compound, space group, case, method, remark, result
CdIn₂GeAs₄, I4̄2m, "Hᵢ center, under the most favorable growth conditions for the defect", r²SCAN+rVV10 with HSE06 band edges, -, defect formation energy at the valence band maximum (q = +1) 1.04 eV; defect formation energy at the valence band maximum (q = 0) 1.50 eV; defect formation energy at the valence band maximum (q = -1) 2.55 eV
Mg₆SnO₈, Fm3̄m, Al_Sn center, r²SCAN with HSE06 band edges, "further charges may be stable; The perfect crystal gains by a distortion that a defect or a carrier set off in another calculation, so it is probably unstable at 0 K, and these numbers are for the undistorted form", ZPL (e⁻ capture at q = 0) 3.91 eV; Franck-Condon shift dFC for capture of an electron by a center of charge 0 1.56 eV; mean phonon energy of the q → q − 1 electron-capture transition with q = 0 62 meV; lower-bound Huang-Rhys factor for capture of an electron by the defect with charge 0 25.3; classical barrier for nonradiative electron capture in the 0 charge state 0.88 eV; emission maximum assuming radiative electron capture by a center of charge 0 2.35 eV